Calculated properties

Aluminum-site phosphorus in wurtzite aluminium nitride was studied in DD-RSH-CAM, where its closest phosphorus–nitrogen distance, charge state -4 equals 1.88 Å and its P off-site displacement, q = -4 equals 0.82 Å.
Within r2SCAN meta-GGA, nitrogen-site phosphorus in alpha-gallium mononitride (remark: this charge state isn't settled) is found to have a closest phosphorus–nitrogen distance, charge state +2 of 1.86 Å, a P off-site displacement, q = +2 of 0.51 Å, a closest phosphorus–gallium distance, charge state 0 of 2.17 Å and a P off-site displacement, q = 0 of 0.02 Å.
Aluminum-site phosphorus in Al7BN8 (Cm) (an ordered alloy, on the 4b site with 4 N neighbours at a mean 1.88 Å) was studied in HSE06 hybrid DFT (remark: this charge state isn't settled), where its closest phosphorus–nitrogen distance, charge state +2 equals 1.61 Å, its P off-site displacement, q = +2 equals 0.14 Å, its closest phosphorus–nitrogen distance, charge state 0 equals 1.73 Å, its P off-site displacement, q = 0 equals 0.20 Å, its closest phosphorus–nitrogen distance, charge state -2 equals 1.78 Å and its P off-site displacement, q = -2 equals 0.63 Å.